SCAN gives Mo₁₀Ge₃Si₃ (Fmm2, orthorhombic) ([100] axis strained by -3.6%, remaining dimensions unchanged) a density of states N(E) averaged over approximately EF ± 0.4 eV of 0.538 states/eV per atom.

PBEsol gives In₂B₄N₃P₃ (Cm, monoclinic) (with the lattice vectors of Ga₂B₄N₃P₃) a density of states N(E) averaged over approximately EF ± 0.4 eV of 0.125 states/eV per atom.